formula	symmetry	functional	result
La2PdPt4Al3	P-4m2	DFT-r2SCAN	states at Fermi level with spin-orbit coupling 0.40 per eV per atom
HfCoRh4Zn2	P4/mmm, No. 123	DFT-r2SCAN	states at Fermi level with spin-orbit coupling 0.63 per eV per atom; cohesive energy with spin-orbit coupling 4.88 eV/atom
ScZrIrAg	F-43m	DFT-r2SCAN	states at Fermi level with spin-orbit coupling 0.79 per eV per atom
LaCe3Th2P6	C2/m, No. 12	r²SCAN+rVV10	states at Fermi level with spin-orbit coupling 0.54 per eV per atom
LaAuBi2	P4/nmm, No. 129	r²SCAN+rVV10	states at Fermi level with spin-orbit coupling 0.32 per eV per atom
Y6Pt2C	P21/c, No. 14	DFT-r2SCAN	states at Fermi level with spin-orbit coupling 0.85 per eV per atom; cohesive energy with spin-orbit coupling 5.50 eV/atom
LaAu6Al4	P-6m2, No. 187	DFT-r2SCAN	states at Fermi level with spin-orbit coupling 0.35 per eV per atom
Fe4NiIrSi2	P-4m2, No. 115	DFT-r2SCAN	states at Fermi level with spin-orbit coupling 0.36 per eV per atom; cohesive energy with spin-orbit coupling 5.16 eV/atom
Hf5Ge4	Pnma, No. 62	DFT-r2SCAN	states at Fermi level with spin-orbit coupling 0.37 per eV per atom
Pd2CuSn	Pmmn, No. 59	DFT-r2SCAN	states at Fermi level with spin-orbit coupling 0.39 per eV per atom
La4CuSn8	Pmm2	DFT-r2SCAN	states at Fermi level with spin-orbit coupling 0.44 per eV per atom
Ti2Sn	P63/mmc, No. 194	DFT-r2SCAN	states at Fermi level with spin-orbit coupling 0.26 per eV per atom